- α-cristobalite SiO₂(101) surface with 4.9 single silanol groups per nm², band of the bend of OH bonded to Si (mixed with the Si-O stretch of OH bonded to Si; 3 modes per cell) at the reacting site after the step O-H* + MoCl5 → O-MoCl4* + HCl, simulation cell of 1.6 nm²: rev-vdW-DF2 (remark: not checked against measurements; the product may have lower forms) infrared intensity (per cell, field normal to the surface) 67 km/mol
- hydroxylated monoclinic HfO₂(1̄11) with terminal and bridging OH densities of 2.3 and 2.3 nm⁻² respectively, band of the bend of OH bonded to Al and Hf (mixed with the Al-C stretch of CH2 bonded to Al and C; the lower in wavenumber of 2 such; one mode per cell) at the reacting site after the step O-H* + AlEt3 → O-AlEt2* + C2H6, simulation cell of 1.3 nm²: rev-vdW-DF2 (remark: not checked against measurements; the product may have lower forms) infrared intensity (per cell, field normal to the surface) 0.3 km/mol
- dimerized Si(100) slab (2×1 reconstruction, one terminal H per dimer atom), band of the antisymmetric Hf-O stretch of O bonded to C and Hf (mixed with the O-C stretch of CH3 bonded to O; one mode per cell) at the reacting site after the step Si-H* + Hf(OMe)4 → Si-Hf(OMe)3* + MeOH, simulation cell of 1.2 nm²: r2SCAN+rVV10 (remark: not checked against measurements; the product may have lower forms) infrared intensity (per cell, field normal to the surface) 0.1 km/mol
- β-phase Si₃N₄ (0001) surface with areal densities of 6.0 NH₂/nm² and 6.0 NH/nm², band of the Si-N stretch of NH2 bonded to Si (mixed with the motion of the slab's own bonds; one mode per cell) at the reacting site after the step N-HfCl2(NH2)* + NH3 → N-HfCl(NH2)2* + HCl (earlier: HfCl4 binds at N-H and loses Cl as HCl, then NH3 replaces the grafted group's Cl with NH2, releasing HCl), simulation cell of 1.5 nm²: rev-vdW-DF2 (remark: not checked against measurements; the product may have lower forms; less sure, as it couples to atoms that were held) infrared intensity (per cell, field normal to the surface) 23 km/mol
- clean (0001) surface of ruthenium, band of the rock of CH3 bonded to C (mixed with the twist of CH2 bonded to C and S; the higher in wavenumber of 2 such; one mode per cell) at the reacting site after the step EtSH → SEt* + H* (EtSH dissociates at a bond to H), simulation cell of 1.0 nm²: r2SCAN+rVV10 (remark: not checked against measurements; the product may have lower forms) infrared intensity (per cell, field normal to the surface) 0.3 km/mol
- (0001)-oriented α-Al₂O₃ with a bare surface, band of the antisymmetric Al-O stretch of O bonded to three Al and Mo (mixed with the Al-F stretch of F bonded to Al and Mo; the lower in wavenumber of 2 such; one mode per cell) at the reacting site after the step MoF6 → MoF5* + F*, simulation cell of 1.4 nm²: rev-vdW-DF2 (remark: not checked against measurements; the product may have lower forms; less sure, as it couples to atoms that were held) infrared intensity (per cell, field normal to the surface) 2.6 km/mol
- OH-terminated amorphous InGaZnO₄ (6.9 OH nm⁻²), band of the O-H stretch of OH bonded to two Zn (one mode per cell) at the reacting site before the step O-H* + SiH3(NiPr2) → O-SiH3* + HNiPr2, simulation cell of 1.2 nm²: PBEsol (remark: not checked against measurements; one small patch, and a learned potential made the glass; rough, from few k-points) infrared intensity (per cell, summed over both in-plane directions) 99 km/mol
- bare Mo(110), band of the umbrella of CH3 bonded to Si (one mode per cell) at the reacting site after the step SiHMe3 → SiMe3* + H*, 1.1 nm² cell: r2SCAN+rVV10 (remark: not checked against measurements; the product may have lower forms) infrared intensity (per cell, field normal to the surface) 1.9 km/mol